{"compound": "butanal adsorbed on hydroxylated monoclinic ZrO2(-111), with 4.5 bridging OH per nm²", "system": "coverage 0.75 per nm², intact", "method": "r²SCAN+rVV10", "remark": "a bond of the surface opens", "shortest bond length between an O atom of the adsorbate and an Zr atom of the surface [Å]": 2.05, "shortest bond length between an C atom of the adsorbate and an O atom of the surface [Å]": 1.49, "largest Δd(C-O) on adsorption [Å]": 0.152, "largest change in carbon-carbon bond length on adsorption [Å]": 0.022, "largest Δd(C-H) on adsorption [Å]": -0.018}